Calculated properties

According to HSE, MnPb₂ (I4/mcm) (remark: not the ground state) has an E_f of 0.06 eV/atom.
At the HSE level, ordered Mg₀.₈₇₅Zn₀.₁₂₅ (P-6m2) (remark: doubtful: it includes the strain energy of another functional's geometry) shows an E_f of 0.00 eV/atom.
According to HSE, KMg₂Cd₂P₃ (R-3m) has an E_f of -0.53 eV/atom.
According to rSCAN, RuIr (P4/mmm) (remark: doubtful: it includes the strain energy of another functional's geometry) has an E_f of -0.03 eV/atom.
According to PET-OMat-S (machine-learned potential), KSrP (F-43m) has an E_f of -0.66 eV/atom.
At the SCAN+rVV10 level, ordered Mg₀.₅Hg₀.₅S (R-3m) shows an E_f of -0.92 eV/atom.
According to r²SCAN, mercury titanate (R-3) has an E_f of -2.11 eV/atom.
According to rVV10, Bi₃SbTe₄Br₄ (Cm) has an E_f of -0.56 eV/atom.
According to SevenNet-0 (machine-learned potential), ordered LaCo₂Sb₀.₅As₁.₅ (Amm2) has an E_f of -0.72 eV/atom.
According to r²SCAN+D3(BJ), SrAg₄P₂ (R-3m) has an E_f of -0.34 eV/atom.
At the mBEEF level, KNaLi2Be4Sb3P (Cm) (remark: doubtful: it includes the strain energy of another functional's geometry) shows an E_f of -0.33 eV/atom.
According to mBEEF, Mg2Hf2GeO8 (C2) has an E_f of -3.00 eV/atom.
According to r²SCAN, ZrTiGe (P-62m) has an E_f of -0.83 eV/atom.
According to PET-OMat-S (machine-learned potential), Cs₄PI (R-3m) has an E_f of -0.67 eV/atom.
At the LDA level, RbAg₃Te₂ (P-3m1) shows an E_f of -0.24 eV/atom.
At the GGA-PBEsol level, LiZnPtSn (F-43m) shows an E_f of -0.53 eV/atom.
According to PET-MAD-S 1.6 (machine-learned potential), La2TlTe (Cmcm) has an E_f of -1.22 eV/atom.
At the GGA-PBEsol level, Sc4As3Se (Cmmm) shows an E_f of -1.53 eV/atom.
At the HSE level, AgMn₂GaSe₄ (I-42m) (remark: not the ground state) shows an E_f of -0.81 eV/atom.
In experiments on AlAs (F-43m), the formation enthalpy is -27.8 kcal/mol (298 K). According to r²SCAN, WZ aluminium arsenide has an E_f of -0.63 eV/atom.
At the r²SCAN+SOC level, InGa₃P₃Bi (R3m) (remark: doubtful: it includes the strain energy of another functional's geometry) shows an E_f of -0.24 eV/atom.
At the GGA-PBEsol level, RhAg₂Zn₄ (I4/mmm) shows an E_f of -0.14 eV/atom.
At the r²SCAN level, CaSn₂Te₃ (P-3m1) shows an E_f of -0.78 eV/atom.
At the r²SCAN level, Zr₃InB₄ (Pmmm) shows an E_f of -0.81 eV/atom.
According to MS-PBEl, WRh2 (Immm) has an E_f of -0.20 eV/atom.
According to r²SCAN, ordered Cd₀.₁₂₅Hg₀.₁₂₅Zn₀.₇₅S (P3m1) has an E_f of -0.85 eV/atom.
At the GGA-PBEsol level, V₂TaCrNb₂C₆ (C2) (remark: not the ground state) shows an E_f of -0.42 eV/atom.
According to RPA@r²SCAN, NbRh₂Zn (P4/mmm) has an E_f of -0.49 eV/atom.
According to r²SCAN, Ag₂ZnGa (Cmmm) has an E_f of 0.04 eV/atom.
At the r²SCAN level, TaWSi₂As₂ (P4mm) shows an E_f of -0.31 eV/atom.
At the MS0 level, Ag₂SiS₃ (Cc) shows an E_f of -0.36 eV/atom.
At the LDA level, In₅GaP₄Sb₂ (C222) (remark: doubtful: it includes the strain energy of another functional's geometry) shows an E_f of -0.15 eV/atom.